{"formula": "WSiC₂", "sg": "R3m", "xc": "PBE+SOC", "density of states within about 0.2 eV of the Fermi level [states/eV per atom]": 0.370, "mean Fermi velocity [10⁵ m/s]": 3.377}
{"formula": "CuInO", "sg": "Cmme", "xc": "GGA-PBEsol", "remark": "doubtful", "density of states within about 0.2 eV of the Fermi level [states/eV per atom]": 0.110}
{"formula": "PtRu₃", "sg": "Pm-3m", "xc": "GGA-PBE", "density of states within about 0.2 eV of the Fermi level [states/eV per atom]": 1.056, "mean Fermi velocity [10⁵ m/s]": 5.574, "shear modulus (Hill average) [GPa]": 187.6, "Young's modulus (Hill average) [GPa]": 464.4, "elastic constant C11 [GPa]": 484.6, "elastic constant C12 [GPa]": 200.1}
{"formula": "Li2Pt", "sg": "P6/mmm", "xc": "GGA-PBEsol", "density of states within about 0.2 eV of the Fermi level [states/eV per atom]": 0.235, "mean Fermi velocity [10⁵ m/s]": 8.015, "Drude plasma energy (mean over directions) [eV]": 5.833, "Drude plasma energy (in the basal plane) [eV]": 3.853, "Drude plasma energy (along c) [eV]": 8.507, "resistivity times mean free path, ρλ (mean over directions) [10⁻¹⁶ Ω m²]": 13.08}
{"formula": "Ni₃Mn₃SbP₂", "sg": "P-6", "case": "fixed Mn₃Ni₃AsP₂ cell", "xc": "LDA", "density of states within about 0.2 eV of the Fermi level [states/eV per atom]": 0.658, "spin polarisation near the Fermi level [%]": -48.61, "largest spin moment on one atom [μB]": 2.564}
{"formula": "W2CO", "sg": "P-6m2", "case": "on the lattice of Nb2CO", "xc": "GGA-PBEsol", "density of states within about 0.2 eV of the Fermi level [states/eV per atom]": 0.442, "mean Fermi velocity [10⁵ m/s]": 5.523}
{"formula": "SnCuO₂", "sg": "P4mm", "xc": "r2SCAN+rVV10", "density of states within about 0.2 eV of the Fermi level [states/eV per atom]": 0.298, "mean Fermi velocity [10⁵ m/s]": 4.342}
{"formula": "NbScPS₂", "sg": "R3m", "case": "(0001) biaxial strain, ε = -1.5%", "xc": "PBE+D3(BJ)", "density of states within about 0.2 eV of the Fermi level [states/eV per atom]": 0.414, "energy relative to the unstrained cell [meV/atom]": 4.942, "mean in-plane stress, positive in tension [GPa]": -2.793}
{"formula": "Pt₃PdSiGe₃", "sg": "Pm", "xc": "LDA", "density of states within about 0.2 eV of the Fermi level [states/eV per atom]": 0.272}
{"formula": "YPd2Si2", "sg": "I4/mmm", "xc": "GGA-PBE", "density of states within about 0.2 eV of the Fermi level [states/eV per atom]": 0.499}
{"formula": "ZrHfSi₄", "sg": "F222", "xc": "GGA-PBEsol", "density of states within about 0.2 eV of the Fermi level [states/eV per atom]": 0.319}
{"formula": "FeCo", "sg": "P-6m2", "xc": "LDA", "remark": "doubtful", "density of states within about 0.2 eV of the Fermi level [states/eV per atom]": 1.811, "mean Fermi velocity [10⁵ m/s]": 2.529}